{"formula": "Si2H6 on GaN(0001) with 75% of top Ga sites capped by NH2 and 25% by NH3", "case": "molecular adsorption, coverage 0.95 nm⁻²", "xc": "r2SCAN+rVV10", "remark": "the slab has an unscreened polarization field; some Bader basins are ill defined", "q_ads (Bader, net) [e]": -0.01}
{"formula": "rutile SnO2", "sg": "P4_2/mnm, tetragonal", "case": "pair made of substitutional niobium on the tin site and substitutional aluminum on the tin site, charge state +1, total spin 1/2, point group approx. Cs", "xc": "r2SCAN on HSE06 geometries", "spin population summed over all Al atoms [electrons]": -0.01, "spin population summed over all Nb atoms [electrons]": 0.00, "spin population summed over all O atoms [electrons]": 1.03, "spin population summed over all Sn atoms [electrons]": -0.02}
{"formula": "TaI5 + CH3SH → Ta(CH3S)I4 + HI TS (protolysis, gas phase)", "case": "reaction path with spin multiplicity 1", "xc": "ωB97X-D3(BJ)", "Ta···I separation in the bond undergoing cleavage [Å]": 3.06, "bond order (Mayer) of the Ta–I bond undergoing cleavage": 0.51, "H···S separation in the bond undergoing cleavage [Å]": 1.97, "bond order (Mayer) of the H–S bond undergoing cleavage": 0.18, "distance between the Ta and S atoms of the bond being made [Å]": 2.46, "Mayer bond order between the bond-forming Ta and S atoms": 1.00}
{"formula": "Mg-for-Sc substitution at the Σ11 (113)[1-10] STGB of L1₂-ordered Al3Sc", "case": "solute coverage 0.9 atoms/nm²", "xc": "LAK + Landauer transport", "remark": "the same calculation in r2SCAN missed its lab check on pure metals' clean boundaries; may not be converged", "solute contribution to the specific grain boundary resistance [fΩ m²]": -0.090, "specific resistance (resistance × area) [fΩ m²]": 1.68, "mean electron reflection probability [%]": 49.0, "area-normalised Landauer conductance, G/A [×10¹⁵ S/m²]": 0.2910}
{"formula": "S at the coincidence interface of Ru(0001) with bcc Ta(110)", "case": "in place of ruthenium at 0.7 Å from the interface, solute coverage of one atom per 0.76 nm², 6 surface cells matched to 5, twisted by 19.5°, tantalum under 0.2% and -1.8% strain", "xc": "r2SCAN", "remark": "not checked against measurements; an idealized interface, with no sites tried inside the Ta", "energy of the segregated solute minus that of the solute on a substitutional site in bulk Ru [eV]": -1.19}
{"formula": "otherwise adsorbate-free Si(001)-(2×1)", "case": "reaction NH2* → NH* + H* (decomposition of an adsorbed fragment; the group's H moves to a surface Si atom that is two bonds from its site, and its N atom bonds to a surface Si atom that is bonded to its site) at the two atoms of one dimer (Si-NH2 and Si-H), 2.36 nm² surface cell", "xc": "RPBE//r2SCAN+rVV10", "remark": "r2SCAN+rVV10 missed its lab check on barriers; a spin crossing wasn't calculated; its electronic state is in doubt", "activation energy E_a [eV]": 2.04, "ΔE‡_rev [eV]": 1.18}
{"formula": "the reaction Mo(PhMe)2(g) + 6 H2(g) → Mo(s) + 7 C2H4(g)", "xc": "optB88-vdW//rev-vdW-DF2", "remark": "this method missed its lab check, putting depositions too far uphill", "electronic energy change of the reaction, ΔE [eV]": 1.16, "reaction Gibbs energy at 200 °C with all gaseous species at partial pressures of 1 bar [eV]": 0.63, "reaction Gibbs energy at 300 °C with all gaseous species at partial pressures of 1 bar [eV]": 0.37, "reaction Gibbs energy at 400 °C with all gaseous species at partial pressures of 1 bar [eV]": 0.14}
{"formula": "Ir(111) with one fcc-bound O atom per four top-layer Ir atoms (2×2 periodicity)", "case": "N atom (bonded to 3 C and Al) of intact adsorbed AlH3(NMe3), coverage 0.98 × 10¹⁴ cm⁻²", "xc": "r2SCAN+rVV10", "remark": "at best metastable, as a reacted form is lower", "shortest N–C bond length [Å]": 1.45, "N-C bond length (max) [Å]": 1.48, "bond length d(N-Al) [Å]": 2.08, "height along the surface normal, measured from the adsorbate-free slab's topmost heavy atom [Å]": 2.9}
{"formula": "6-layer MoS2 stack with AbA CaC AbA BcB CaC AbA stacking", "case": "sites labeled bottom to top, uppercase for anions and lowercase for cations", "xc": "rev-vdW-DF2 with spin-orbit coupling", "remark": "not checked against measurements", "contribution of layer 6 from the bottom to the valence band maximum [%]": 18, "CBM at 0.56 of Γ→K vs. vacuum (top surface) [eV]": -4.798, "share of the CBM partial charge density in layer 1 from the bottom [%]": 14, "share of the CBM partial charge density in layer 2 from the bottom [%]": 43, "share of the CBM partial charge density in layer 3 from the bottom [%]": 29, "share of the CBM partial charge density in layer 4 from the bottom [%]": 11}
{"formula": "Dy2O3", "sg": "Ia-3, cubic", "case": "substitutional cerium on the dysprosium site, at the 8a Wyckoff position with 6 O nearest neighbours, average distance 2.28 Å", "xc": "HSE06", "remark": "not checked against measurements", "luminescence band width at 300 K for capture of a hole by the defect with charge 0 [eV]": 0.71}
{"formula": "C", "sg": "Fd-3m, cubic", "case": "substitutional vanadium, net spin moment: 1 μB for charge 0, 2 μB for charge -1", "xc": "HSE06", "generalized coordinate change ΔQ, charge states 0/-1 [amu^½ Å]": 0.24, "largest atom displacement on changing charge state, 0/-1 [Å]": 0.02}
{"formula": "β-phase Si3N4 (0001) surface with areal densities of 6.0 NH2/nm² and 6.0 NH/nm²", "case": "band of the torsion of NH2 bonded to Hf (mixed with the wag of NH2 bonded to Hf; rock of NH2 bonded to Hf; one mode per cell) at the reacting site after the step N-Hf(NH2)(NEtMe)2* + NH3 → N-Hf(NH2)2(NEtMe)* + HNEtMe (earlier: Hf(NEtMe)4 binds at N-H and loses NEtMe as HNEtMe, then NH3 replaces the grafted group's NEtMe with NH2, releasing HNEtMe), cell area 1.5 nm²", "xc": "r2SCAN+rVV10", "remark": "the product may have lower forms; less sure, as it couples to atoms that were held", "weight of the assigned motion in the band [%]": 47}
{"formula": "Zn-doped GaAlAs2 (P-4m2, 1.4×10²¹ cm⁻³, 12.5% of Al sites substituted)", "case": "chemically ordered alloy, periodic neutral impurities, r2SCAN lattice of the undoped host, spin-orbit coupling neglected", "xc": "TASK on r2SCAN geometries", "remark": "the same calculation in HSE06 missed its lab check", "optical effective mass of holes m*_opt [mₑ]": 0.499, "unscreened plasma frequency [eV]": 1.94}
{"formula": "clean Cu(100)", "case": "ordered monolayer of the carboxylic acid C7H5F9O2 (R-COOH → RCOO* + ½ H2, R = 1H,1H,2H,2H-perfluorohexyl), grafting density 2.63 molecules/nm², 1 per simulation cell", "xc": "optB88-vdW on rev-vdW-DF2 geometries", "remark": "not checked against measurements", "reaction energy per molecule relative to the uncoated surface and gas-phase molecules (negative = favorable) [eV]": -1.62}
{"formula": "diamond-cubic Ge", "sg": "Fd-3m", "case": "C on Ge's site next to Sb on Ge's site, at the measured lattice, charge +1, C3v symmetry, local vibrational mode: the 2nd highest of 2", "xc": "r2SCAN", "harmonic frequency [1/cm]": 491, "harmonic vibrational frequency (64-site supercell, single k-point) [1/cm]": 471, "harmonic frequency with ¹³C substituted for ¹²C at the defect C atom [1/cm]": 473}
{"formula": "GeO2 on (001) germanium", "case": "O atom (bonded to 2 Ge at 1.72 to 1.73 Å with an angle of 158°; 3.6 Å from the defect's centre; 2.9 Å into the amorphous GeO2 from the interface) at a Ge dangling bond (backed by two Ge and one O) with added F (charge 0; 0.1 Å into the Ge from the interface) in a stack", "xc": "PBEsol ΔSCF on HSE06 geometries", "remark": "atoms' shifts narrowly missed their lab check; one small model of the interface", "O 1s binding energy shift with respect to the same atom without the defect [eV]": -0.13, "contribution of initial-state effects to the oxygen 1s XPS shift compared with the same atom without the defect [eV]": -0.18, "final-state (screening) contribution to the O 1s binding energy shift relative to the same atom in the defect-free structure [eV]": 0.05}
{"formula": "Ag/m-HfO2(-111) (single adatom, clean surface)", "xc": "PBEsol", "remark": "the same calculation in r2SCAN+rVV10 missed its lab check on barriers", "ΔE_hop, easy direction [eV]": 0.298, "activation energy for adatom hopping in the second easiest direction [eV]": 0.298}
{"formula": "bare AlN (10-10) substrate", "case": "C atom (bonded to 3 F and C; one of 2 alike) of intact adsorbed hexafluoroacetylacetone (enol), coverage 1.08 × 10¹⁴ cm⁻²", "xc": "r2SCAN ΔSCF on r2SCAN+rVV10 geometries", "remark": "not checked against measurements; at best metastable, as a reacted form is lower; less sure, as electrons probably drifted into a level that the hole pulls down", "ΔBE(C 1s) relative to the C bonded to 3 F and C in gaseous hfacH, average of 2 such atoms [eV]": -1.53, "final-state (screening) part of the C 1s shift (relative to C bonded to 3 F and C in gaseous Hhfac, a mean over 2 such atoms) [eV]": -1.72}
{"formula": "interstitial hydrogen close to the interface of a HfO2/SiO2 bilayer on (001)-oriented Si0.5Ge0.5 biaxially strained to the Si lattice constant", "case": "in amorphous SiO2, 1.3 Å from interface 1, where the upper (001) face of Si0.5Ge0.5 meets SiO2, in charge state +1 bonded to 1 Si, in charge state -1 to 1 Si", "xc": "HSE06", "remark": "one site in one model; a metastable level; its rebonding leaves an atom further out short of a bond; not converged with the cell's size; this method missed its lab check", "ε_vert(0→+1) − E_VBM(Si0.5Ge0.5) [eV]": 0.00, "reorganization energy in the final charge state, q = 0 → +1 [eV]": 0.09, "offset ΔQ of the potential energy minima in the configuration coordinate diagram, +1/0 [amu^½ Å]": 2.5}
{"formula": "decomposition of Si3H8* to SiH3SiH2SiH2* + H* over silicon-terminated tetragonal MoSi2(112) with preadsorbed iodine (5.6 atoms/nm²)", "case": "surface cell area 1.24 nm²", "xc": "RPBE//rev-vdW-DF2", "remark": "not checked against measurements; the surface itself rearranges; the layer rearranges into a higher form than its reference, and a lower one may exist; the search may have missed a lower arrangement of the layer", "ΔE of reaction with adsorbates at infinite separation [eV]": 0.99}
{"formula": "the reaction BH3* + Cl* → BH2* + HCl* on Rh(211) precovered with 5.6 Cl per nm²", "case": "1.07 nm² cell", "xc": "RPBE//rev-vdW-DF2", "remark": "not checked against measurements", "ΔE of reaction with adsorbates at infinite separation [eV]": -0.17}
{"formula": "amorphous indium gallium zinc oxide with an atomic ratio of In:Ga:Zn = 4:1:1", "case": "O atom (neighbours Ga at 1.89 Å (which has 5 O), In at 2.07 Å (5 O), In at 2.24 Å (5 O)), pristine structure from quench run 5, 1 eV line broadening, absolute energy scale set by the measured peak of ZnO", "xc": "LAK with a full core hole on r2SCAN geometries", "remark": "not checked against measurements; a learned potential made the glass", "cross section at the 1st of 3 maxima in the O K-edge NEXAFS spectrum [Mb]": 0.91, "X-ray absorption cross-section σ at the 2nd of 3 O K-edge peaks [Mb]": 0.67, "maximum cross-section of the 3rd of 3 peaks in the O K-edge absorption spectrum [Mb]": 0.44}
{"formula": "Rh in place of one Al atom in the top plane of the Al/Rh-terminated RhAl(110) surface", "xc": "RPBE on rescaled rev-vdW-DF2 geometries", "remark": "the same calculation in rev-vdW-DF2 missed its lab check on pure metals", "ΔE_sub (Rh from Rh(s), Al to Al(s)) [eV]": 2.35, "ΔE_seg (this site minus the equivalent site at 4.3 Å depth) [eV]": -0.60}
{"formula": "amorphous indium gallium zinc oxide with an atomic ratio of In:Ga:Zn = 2:1:2", "case": "O atom (bonded to 1 In, 1 Ga and 2 Zn; 3.11 Å from the defect) at two interstitial H from a split H2 (charge 0; as one H on metal and a hydroxyl; the metals nearest to either H are In at 1.9 Å, Zn at 2.4 Å, Zn at 2.4 Å, Zn at 2.5 Å and Zn at 2.5 Å)", "xc": "r2SCAN", "remark": "such values missed their lab check; a learned potential made the glass", "oxygen-17 quadrupolar coupling C_Q [MHz]": 1.37, "electric-field-gradient (EFG) asymmetry η": 0.75}